First-principles data

| formula | method | remark | 0 K thermochemical threshold energy [eV] |
|---|---|---|---|
| electron-impact ion-pair formation from gas-phase SnCl<sub>2</sub>(NH<sub>2</sub>)<sub>2</sub> giving SnCl(NH<sub>2</sub>)<sub>2</sub>⁺ and Cl⁻ | PBE0-D3(BJ)//ωB97X-D3(BJ) | not checked against measurements | 7.50 |